baddeleyite (ZrO$_2$), $\mathrm{Y_{Zr}}$-$\mathrm{Hf_{Zr}}$ pair, charge +1, spin 1, about C1 symmetry, nucleus: Hf with 7 O at 2.04 to 2.26 Å, part of the defect, 3.83 Å from the atom with the most spin by DFT-HSE06 (remark: the isotropic part lacks core polarization) → A$_{iso}$(¹⁷⁷Hf) 0.01 MHz, ¹⁷⁷Hf dipolar HFC A$_{dip}$ (A∥ = A$_{iso}$ + 2A_dip) 0.04 MHz
bare Mo(110) slab, intact adsorbed BuPO3H2, coverage 0.65 per nm² by r2SCAN on r2SCAN+rVV10 geometries → WF after adsorption 3.85 eV
amorphous HfO$_2$ at zero adsorbate coverage, etch step *HfBr + HBr(g) → *HfBr-Br + H (on 1 O) (HBr splitting its H-Br bond; once the site has reacted with 1 HBr), 1.19 nm² cell by rev-vdW-DF2//r2SCAN+rVV10 (remark: not checked against measurements; a barrierless path may exist; a lower path may exist; one patch of a glass that a learned potential made; the product is barely a minimum) → activation energy of the reverse reaction -0.01 eV
C diffusion along the coincidence interface of Mo(110) with Ti-terminated TiN(111), matched at 14:13 surface cells, rotated by 0.8°, TiN strained by 0.2% and -2.7% by DFT-r2SCAN (remark: this method missed its lab check; an idealized interface) → segregation energy relative to the most stable site in bulk Mo (negative = favourable) -2.32 eV
the reaction CH2OH* → HCHO* + H* on Ir(100) by r2SCAN+rVV10//rev-vdW-DF2 (remark: not checked against measurements) → ΔE$_r$ (each adsorbed species calculated separately) -0.53 eV
amorphous In-Ga-Zn-O (In:Ga:Zn = 10:1:1), In atom (bonded to 5 O; to 6 O without the defect; 3.85 Å from the defect) at an O vacancy holding two H (charge +2; as one H on metal and a hydroxyl; the missing O was bonded to 3 In and 1 Ga; nearest metals Ga at 1.8 Å, In at 2.2 Å, In at 2.5 Å, In at 2.8 Å and In at 3.6 Å) by DFT-r2SCAN (remark: such values missed their lab check, which had only other elements; a learned potential made the glass; includes a lasting rearrangement of the glass; the sign means little, as η is near 1) → ¹¹⁵In nuclear quadrupole coupling constant (C_Q) 250 MHz, quadrupole asymmetry parameter η 0.96
ZrSiO$_4$ (I4$_1$/amd), $\mathrm{P_{Si}}$-$\mathrm{P_{Si}}$ pair, in its lowest form at each charge by DFT-r2SCAN (remark: not checked against measurements) → relaxation volume of the defect with charge 0 3.1 Å^3, formation energy sensitivity to equibiaxial tensile strain in the (001) plane for the defect with charge 0, ∂E$_{form}$/∂ε -24 meV/%, dE_f/dε for uniaxial stress ∥ [100] (ε > 0 in tension, q = 0, min. over orientations) -16 meV/%, dE_f/dε for uniaxial stress ∥ [100] (ε > 0 in tension, q = 0, max. over orientations) -7 meV/%
hydroxylated anatase TiO2(001), with 4.7 terminal OH per nm², C atom (in C9H24N3Ti; bonded to 3 H and N; one of 3 alike) of the adsorbed product of the step O-H* + Ti(NEtMe)4 → O-Ti(NEtMe)3* + HNEtMe, coverage 0.78 per nm² by PBEsol ΔSCF on r2SCAN+rVV10 geometries (remark: not checked against measurements; the real surface's full reconstruction is left out; the product may have lower forms) → core-level C 1s binding-energy shift (relative to C bonded to 3 H and N in gaseous Ti(NEtMe)4, a mean over 4 such atoms) -0.32 eV